AgCa₂LiCl₆ (space group #146) by DFT-PBEsol -> lowest photon energy hν with α ≥ 10 μm⁻¹ 4.989 eV, reflectance at 589 nm 9.988 %, 589 nm refractive index 1.924, imaginary part of the refractive index at 589 nm 0.000, 193 nm refractive index 2.467, imaginary part of the refractive index at 193 nm 0.698
MoYN₃ (space group #40) by GW (G₀W₀@r2SCAN) -> lowest photon energy hν with α ≥ 10 μm⁻¹ 2.930 eV, reflectance at 589 nm 24.54 %, 589 nm refractive index 2.964, imaginary part of the refractive index at 589 nm 0.000, 193 nm refractive index 2.446, imaginary part of the refractive index at 193 nm 1.731
SrSbAsO₆ (space group #149) by DFT-r2SCAN -> lowest photon energy hν with α ≥ 10 μm⁻¹ 4.904 eV, reflectance at 589 nm 9.092 %, 589 nm refractive index 1.863, imaginary part of the refractive index at 589 nm 0.000, 193 nm refractive index 1.859, imaginary part of the refractive index at 193 nm 0.537
LiRbGeF₆ (space group #149) by PBEsol0 -> lowest photon energy hν with α ≥ 10 μm⁻¹ 10.09 eV, reflectance at 589 nm 2.105 %, 589 nm refractive index 1.339, imaginary part of the refractive index at 589 nm 0.000, 193 nm refractive index 1.385, imaginary part of the refractive index at 193 nm 0.000
SrCaSe4 (space group P4/nbm) by TASK -> lowest photon energy hν with α ≥ 10 μm⁻¹ 2.893 eV, reflectance at 589 nm 19.21 %, 589 nm refractive index 2.560, imaginary part of the refractive index at 589 nm 0.000, 193 nm refractive index 1.891, imaginary part of the refractive index at 193 nm 1.207
ZrSeTe (space group #24) by mBJ -> lowest photon energy hν with α ≥ 10 μm⁻¹ 2.018 eV, reflectance at 589 nm 30.38 %, 589 nm refractive index 3.361, imaginary part of the refractive index at 589 nm 0.539, 193 nm refractive index 1.273, imaginary part of the refractive index at 193 nm 1.175
MoW₃O₁₂ (space group #107), -1.2% uniaxial strain parallel to [100] by evGW0@r2SCAN -> lowest photon energy hν with α ≥ 10 μm⁻¹ 2.473 eV, reflectance at 589 nm 21.69 %, 589 nm refractive index 2.743, 193 nm refractive index 1.292, imaginary part of the refractive index at 193 nm 1.563
zinc-blende MgSe (space group F-43m) by DFT-HSE06 -> lowest photon energy hν with α ≥ 10 μm⁻¹ 4.831 eV, reflectance at 589 nm 13.06 %, 589 nm refractive index 2.132, imaginary part of the refractive index at 589 nm 0.000, 193 nm refractive index 2.939, imaginary part of the refractive index at 193 nm 1.688; vs measured: MgSe (phase not stated): refractive index = 2.44 (at 589 nm)